Calculated properties

[r2SCAN meta-GGA] NbFeSi in Pnma, no spin: E_form = -0.48 eV per atom
[r²SCAN+rVV10] CsRh2As2 in I4/mmm: E_form = -0.72 eV per atom
[r²SCAN+U] CrVO3(OH) in Pc: E_form = -2.13 eV per atom
[r²SCAN+U] NiRhF4 in C2/m: E_form = -1.82 eV per atom
[r²SCAN+U+rVV10] ferric chloride in C2/c: E_form = -0.99 eV per atom; vs measured: FeCl3 (molysite, R-3): formation enthalpy = -399.5 kJ/mol, or -1.035 eV/atom (298.15 K)
[r2SCAN meta-GGA] CaMg4CdP4 in P-3m1: E_form = -0.83 eV per atom
[r2SCAN meta-GGA] CsCl-type cesium hydride in Pm-3m: E_form = -0.25 eV per atom; vs measured: CsH (Fm-3m): formation enthalpy = -12 kcal/mol (298 K)
[r²SCAN+rVV10] LaOI2 in C2/m: E_form = -2.29 eV per atom
[DFT (PBE)] ScIr2Ga in Fm-3m: E_form = -0.78 eV per atom
[r²SCAN+U] CuFeO(PO4) in C2/c: E_form = -1.85 eV per atom
[r2SCAN meta-GGA] Ba2Nb3O9 in P4/mmm: E_form = -3.10 eV per atom
[r²SCAN+U+rVV10] CsCrCl3 in Cc: E_form = -1.80 eV per atom